| formula | symmetry | system | functional | result |
|---|---|---|---|---|
| rhombohedral CaLuHf₂N₄ | No. 166 | - | r2SCAN | K0 205 GPa |
| NaGeTaO5 | C2/c | (20-1) surface | r2SCAN+rVV10 | surface energy 1.22 J m⁻² |
| MgZnCl4 | P2/m | - | r2SCAN | total magnetic moment per atom 0.00 μB/atom |
| monoclinic NaB₅C₁₀N₅ | No. 8 | - | r2SCAN | K0 131 GPa |